Calculated properties

When S$_{4}$SiSn$_{3}$Te$_{4}$ [P1] is calculated with LAK (remark: doubtful: it includes the strain energy of another functional's geometry), the enthalpy of mixing ΔH$_{mix}$ from the P21/c end members SiSTe and SnSTe is 0.522 meV/atom.

We ran LAK on S$_{4}$Si$_{3}$SnTe$_{4}$ [P1] (remark: doubtful: it includes the strain energy of another functional's geometry) and found that its enthalpy of mixing ΔH$_{mix}$ from the P21/c end members SiSTe and SnSTe is 2.473 meV/atom.